First-principles data

We ran PBEsol on Te substituting for As (site 4 of 4) in GaAl4PAs4 (Cm) (1 in 16) (remark: doubtful: it relaxed to a cell whose proportions differ from the given one's by over 8%) and found that its theoretical largest Eg near the Fermi energy is 1.208 eV and its theoretical energy gap between occupied and unoccupied states is 0.000 eV.